Simulation summary

Crystal; Space group; Case; Functional; Formation energy [eV]
MgLa2Pd2; P4/mbm; neutral Pd vacancy (VPd), 30-atom cell, chemical potentials of the pure elements; r2SCAN; 1.8
HfSnPtS6; P3m1; neutral antisite Pt on the Sn sublattice (PtSn), 36-atom cell, chemical potentials of the pure elements; rVV10; -0.2